| Formula | Symmetry | Case | Theory | Remark | Calculated smallest direct gap [eV] |
|---|---|---|---|---|---|
| WMo₂Se₆ (tungsten molybdenum selenide) | P6̄m2 | ε_biax = -3% in the (0001) plane | rev-vdW-DF2 | - | 1.580 |
| SnGe₄SeTe₄ | I4/mmm | - | GGA-PBEsol | doubtful: the gap is so narrow that the bands may be crossed or inverted | 0.053 |
| Mg₂Hg₂ZnSe₅ (magnesium mercury zinc selenide) | Imm2 | - | B3LYP | - | 1.898 |
| CsAuTe (cesium gold telluride) | Cmcm | - | r2SCANh | - | 2.708 |
| ilmenite-type CuVO₃ | R3̄ | - | EV93 | - | 0.864 |
| C₄H₄S₂ | P2₁ | - | HISS | - | 3.349 |
| In₃Al₂As₄Sb | R3m | - | MN15 | - | 1.859 |
| Be₂HgSSe₂ | Cmc2₁ | - | r2SCAN50 | - | 5.432 |